ThCuPO (P4/nmm), conduction electrons
functional: r²SCAN + spin-orbit coupling
remark: The undoped crystal's own electrons and holes change the coefficient by 10 μV/K or more up to 10²⁰ per cm³ at 300 K, up to 10²⁰ at 600 K and up to 10²⁰ at 900 K, and the second set's often at heavier doping and lower temperature too. Those values, of which some even have their sign reversed, hang on the overlap, and on giving electrons and holes the same relaxation time. r2SCAN can close a real gap
Seebeck coefficient S at T = 900 K and doping concentration 1e+19 cm⁻³: -1 μV K⁻¹

LaGa3(BO3)4 (R32), conduction electrons
functional: HSE06 + spin-orbit coupling
Seebeck coefficient S at T = 900 K and doping concentration 1e+18 cm⁻³: -681 μV K⁻¹
Seebeck coefficient S at T = 900 K and doping concentration 1e+19 cm⁻³: -483 μV K⁻¹
Seebeck coefficient S at T = 900 K and doping concentration 1e+20 cm⁻³: -290 μV K⁻¹
Seebeck coefficient S at T = 900 K and doping concentration 1e+21 cm⁻³: -113 μV K⁻¹

Bi4Te5Se (C2/m), holes
functional: r²SCAN + spin-orbit coupling
remark: The undoped crystal's own electrons and holes change the coefficient by 10 μV/K or more up to 10²¹ per cm³ at 300 K, up to 10²¹ at 600 K and up to 10²¹ at 900 K, and the second set's often at heavier doping and lower temperature too. Those values, of which some even have their sign reversed, hang on the overlap, and on giving electrons and holes the same relaxation time. r2SCAN can close a real gap. HSE06 gives these bands no gap
Seebeck coefficient S at T = 900 K and doping concentration 1e+21 cm⁻³: 4 μV K⁻¹

TaNiB2 (Pnma), hole transport
functional: r²SCAN + spin-orbit coupling
remark: The undoped crystal's own electrons and holes change the coefficient by 10 μV/K or more up to 10²¹ per cm³ at 300 K, up to 10²¹ at 600 K and up to 10²¹ at 900 K, and the second set's often at heavier doping and lower temperature too. Those values hang on the overlap, and on giving electrons and holes the same relaxation time. r2SCAN can close a real gap. HSE06 gives these bands no gap
Seebeck coefficient S at T = 900 K and doping concentration 1e+18 cm⁻³: 2 μV K⁻¹
Seebeck coefficient S at T = 900 K and doping concentration 1e+19 cm⁻³: 2 μV K⁻¹
Seebeck coefficient S at T = 900 K and doping concentration 1e+20 cm⁻³: 2 μV K⁻¹
Seebeck coefficient S at T = 900 K and doping concentration 1e+21 cm⁻³: 5 μV K⁻¹